Calculated properties

MS-PBEl run on AuCs4HCl2 in P2/m, Te replacing Cl (site 1 of 2), 1 of 8 replaced (remark: doubtful: it includes the strain energy of another functional's geometry) finished: substitution energy = 3.07 eV
rev-vdW-DF2 run on SnZrS3Se in P3m1, Al replacing Sn (site 1 of 2), 1 of 6 replaced finished: substitution energy = -0.77 eV
DFT-LDA run on TiS3 (titanium trisulfide) in P21/m, Hf replacing Ti, 1 of 8 replaced (remark: doubtful: it includes the strain energy of another functional's geometry) finished: substitution energy = -0.74 eV
DFT-LDA run on ZrSSe in P3m1, As substituting for Se (site 5 of 5), 1 in 15 (remark: doubtful: it includes the strain energy of another functional's geometry) finished: substitution energy = 1.94 eV
HSE06 hybrid DFT run on HgCuAgGeS4 in I-4, Ni replacing Cu, 1 of 4 replaced (remark: doubtful: it includes the strain energy of another functional's geometry) finished: substitution energy = 0.04 eV
rVV10 run on Ga5Al3N4P4 in R3m, C substituting for N (site 2 of 4), 1 in 12 (remark: doubtful: it includes the strain energy of another functional's geometry) finished: substitution energy = 2.25 eV
TM run on Rh2MoZr3 in P-3m1, Au replacing Rh (site 1 of 3), 1 of 12 replaced (remark: doubtful: it includes the strain energy of another functional's geometry) finished: substitution energy = 0.89 eV
mBEEF run on WSi4C5 in R3m, vanadium replacing W, 1 of 4 replaced (remark: doubtful: it includes the strain energy of another functional's geometry) finished: substitution energy = -1.29 eV
HSE06 hybrid DFT run on SnCu2 in P4/nmm, Bi replacing Sn, 1 of 8 replaced (remark: doubtful) finished: substitution energy = 0.29 eV
MACE-MPA-0 (machine-learned potential) run on SnS2 (tin disulfide) in I41/amd, Pd replacing Sn, 1 of 8 replaced finished: substitution energy = 0.88 eV
HSE06 hybrid DFT run on AlRuCrHf in F-43m, Ti replacing Cr, 1 of 8 replaced (remark: doubtful: it includes the strain energy of another functional's geometry) finished: substitution energy = 0.67 eV
r2SCAN+rVV10 run on TaB2 (tantalum diboride) in P-3m1, Ni replacing Ta, 1 of 18 replaced finished: substitution energy = 1.09 eV